DFT results

[ωB97M-V/SMD//B3LYP-D4 with no outer waters] aqueous conversion of [Fe(C6H4O2)(OH)(H2O)2]⁻ (distorted trigonal bipyramidal, quintet, ligand bound by 2 phenolic O) to [Fe(C6H4O2)(OH)(H2O)]⁻ (tetrahedral, quintet, ligand bound by 2 phenolic O), balanced by liquid water; ligand, in any protonation state: catecholate (remark: not checked against measurements): standard Gibbs energy change at 25 °C = 1.1 kJ mol⁻¹